Computed values

Task: estimate the hybrid DFT (HSE06) result for C6H16I2N2Pd (C2/c) (at 1 GPa).
Answer: conduction-band effective mass 1.06 m₀

Q: What does hybrid DFT (HSE06) give for InSbF6 (C2/m, No. 12) (-3% uniaxial strain along [100])?
A: The conduction-band effective mass is 0.55 m₀.

Task: estimate the HSE06+D3(BJ) result for C4H9N7 (P21/m, No. 11).
Answer: conduction-band effective mass 1.95 m₀

Task: estimate the r²SCAN+rVV10 result for LuAgMo2O8 (P-3m1) (remark: doubtful).
Answer: conduction-band effective mass 2.20 m₀

Q: What does HISS give for C4H9NO4Se (Pc, No. 7) (remark: doubtful)?
A: The conduction-band effective mass is 2.11 m₀.

Task: estimate the hybrid DFT (HSE06) result for TaLaBa2O6 (R-3, No. 148) (remark: doubtful: the cell's symmetry or starting geometry may have kept it from a lower structure).
Answer: conduction-band effective mass 0.76 m₀

Q: What does WC give for ordered Ta0.5Nb0.5N (Imm2, No. 44) (-2% biaxial strain in the (001) plane) (remark: doubtful: the gap is so narrow that the bands may be inverted)?
A: The conduction-band effective mass is 0.40 m₀.

Q: What does DFT (r2SCAN) give for Sc2Ca2O5 (C2/m, No. 12)?
A: The conduction-band effective mass is 0.87 m₀.

Task: estimate the r²SCAN+D3(BJ)-ATM result for Na2SiMoN4 (I-4, No. 82).
Answer: conduction-band effective mass 1.52 m₀

Q: What does HSE06+D3(BJ) give for C9H3BCl4F2N2 (P-1, No. 2) (at 3 GPa)?
A: The conduction-band effective mass is 2.06 m₀.

Q: What does PBEsol+D3(BJ) give for Zn4CdS2Se3 (Imm2, No. 44)?
A: The conduction-band effective mass is 0.12 m₀.

Q: What does TASK give for CH3BrClF (Pnma, No. 62) (remark: doubtful: the result may have an error that comes from the set-up or the analysis)?
A: The conduction-band effective mass is 4.34 m₀.

Task: estimate the hybrid DFT (HSE06) result for LaLiTe2 (R-3m, No. 166).
Answer: conduction-band effective mass 0.38 m₀

Task: estimate the HSE12 result for 1T-HfS2 (P-3m1) (+2% uniaxial strain along [0001], other dimensions held).
Answer: conduction-band effective mass 0.58 m₀

Task: estimate the DFT-PBEsol result for CdRb2GeSe4 (I-4, No. 82) (+1.5% shear strain between [100] and [001]).
Answer: conduction-band effective mass 0.27 m₀

Task: estimate the rVV10 result for C10H12O8 (P-1) (at 4 GPa) (remark: doubtful: the cell isn't fully relaxed).
Answer: conduction-band effective mass 3.71 m₀

Q: What does PBEsol+D3(BJ) give for MgRbAs (P4/nmm, No. 129)?
A: The conduction-band effective mass is 0.14 m₀.

Task: estimate the WC result for a sheet of MgCl2 (-0.5% biaxial strain in its plane) (remark: doubtful: the differences between the cells may be largely numerical noise or rounding).
Answer: conduction-band effective mass 0.38 m₀

Q: What does SG4 give for GeSi5 (C222, No. 21) (remark: doubtful: the gap is so narrow that the bands may be inverted)?
A: The conduction-band effective mass is 0.31 m₀.

Task: estimate the DFT-PBEsol result for LiNaB2C2 (P-6m2, No. 187) (+3% uniaxial strain along [0001], other dimensions held).
Answer: conduction-band effective mass 1.00 m₀

Task: estimate the DFT (r2SCAN) result for ZnSn2Pb3S6 (C2/m, No. 12).
Answer: conduction-band effective mass 0.19 m₀

Q: What does PBEsol+D3 give for Al5Ga3PAs7 (R3m, No. 160) (at 4.5 GPa)?
A: The conduction-band effective mass is 0.33 m₀.

Task: estimate the rVV10 result for CFN (Imm2).
Answer: conduction-band effective mass 0.78 m₀

Task: estimate the hybrid DFT (HSE06) result for LiNbO3-type zinc metagermanate (at 4.5 GPa).
Answer: conduction-band effective mass 0.27 m₀

Q: What does GLLB-SC give for H3GaNF3 (Aem2, No. 39)?
A: The conduction-band effective mass is 0.61 m₀.

Q: What does DFT (r2SCAN) give for VLi3S3Te (R3m, No. 160)?
A: The conduction-band effective mass is 2.21 m₀.

Task: estimate the BEEF-vdW result for KPH (P1).
Answer: conduction-band effective mass 0.54 m₀

Q: What does PBEsol+D3 give for HgCd2MgS4 (P3m1, No. 156)?
A: The conduction-band effective mass is 0.12 m₀.

Q: What does HSE06+D3(BJ) give for aluminium monosulfide (AlS) (P63/mmc, No. 194)?
A: The conduction-band effective mass is 0.51 m₀.

Task: estimate the r²SCAN+rVV10 result for CBr2Te4 (Pna21) (remark: doubtful).
Answer: conduction-band effective mass 0.44 m₀

Q: What does v2-sregTM give for beta-plumbous oxide (Pbcm, No. 57) (at 4 GPa)?
A: The conduction-band effective mass is 0.27 m₀.

Task: estimate the r²SCAN+D3(BJ) result for C4H4Cl2 (P-1, No. 2) (at 3 GPa).
Answer: conduction-band effective mass 0.86 m₀